With DFT-HSE06, we obtain for an N vacancy near the interface of Si3N4 on the polar faces of GaN (0.8 Å into GaN from interface 2, N-polarity (000-1) face of GaN touching Si3N4, 3 bonds to Ga and 1 to Si) (remark: one site in one model; not converged with the cell's size; this method missed its lab check) a thermodynamic transition level ε(-1/-2) relative to the valence band maximum of amorphous Si3N4 of 2.86 eV and a trap depth below the conduction band of amorphous Si3N4, -1/-2 transition of 1.58 eV.

Calculations on a regular Si atom (as a self-trapping site) near the interface of SiO2 on Si3N4 (distance to interface 2 = 0.8 Å, in a-SiO2, nearest neighbors 1 × N, 3 × O) with TASK (remark: one site in one model; the same calculation in HSE06 missed its lab check) yield a thermodynamic transition level ε(0/-1) relative to the valence band maximum of amorphous Si3N4 of 4.24 eV.

With TASK, we obtain for V_N near the a-Al2O3/a-Si3N4 interface (distance to interface 2 = 5.2 Å, in a-Si3N4, Si coordination number 3) (remark: one site in one model; the defect moves or rebonds away from this site; its rebonding leaves an atom further out short of a bond; not converged with the cell's size; the same calculation in HSE06 missed its lab check) a thermodynamic transition level ε(+3/-1) relative to the valence band maximum of amorphous Si3N4 of 2.09 eV.